Calculated properties

When TlBr (Pm-3m) (on the lattice of TlCl) is calculated with DFT (PBEsol) (remark: doubtful), the electron effective mass is 0.25 m₀. Experiment gives unstrained TlBr (CsCl structure, Pm-3m) an electron mass of 0.525 m_e (polaron mass, R point).

When Co₄OF₆ (Ccce, orthorhombic) is calculated with PBE+U, the volume per atom is 11.1 A^3/atom.